DFT results

[rev-vdW-DF2//r2SCAN+rVV10] non-crystalline SiO2 with 4.1 surface OH groups per square nanometer, WCl5 adsorbed on a full inhibitor layer of bis(dimethylamino)dimethylsilane (bound by SiMe2(NMe2)2 + H* → SiC4H12N* + C2H7N; 2.1 per nm²), less one molecule per cell,, 1.45 nm² of surface per supercell (remark: not checked against measurements; a better pose may have been missed; one patch of a glass that a learned potential made; the reference layer relaxed to a lower form; the slab has a lower form): molecular adsorption energy (negative if bound) = -0.80 eV